{"compound": "Mg2HfZrRh4", "space_group": "P4/mmm", "method": "r2SCAN", "a-axis length [Å]": 4.490, "length of lattice vector c [Å]": 6.343, "density [g/cc]": 9.480, "average nearest-neighbor distance [Å]": 2.745}
{"compound": "Ag3AsSe4", "space_group": "P-43m", "system": "-0.8% biaxial strain in the (111) plane", "method": "PET-OMAD-S (machine-learned potential)", "total energy per atom referenced to zero strain [meV/atom]": 0.738, "average in-plane normal stress (+ tensile, − compressive) [GPa]": -0.557}
{"compound": "HfPtPd2", "space_group": "P4/mmm", "method": "PBEsol", "lowest Γ-point phonon frequency excluding acoustic modes (imaginary reported as negative) [1/cm]": 109.3, "phonon resistivity ρ_ph perpendicular to c at T = 300 K [micro-ohm cm]": 10.46, "phonon-limited resistivity along the c axis at 300 K [micro-ohm cm]": 10.34, "electron-phonon coupling constant λ": 0.051, "electronic mean free path at T = 300 K [nm]": 72.15}
{"compound": "CSi4", "space_group": "R-3m", "method": "r2SCAN", "V/N [Å^3/atom]": 16.0}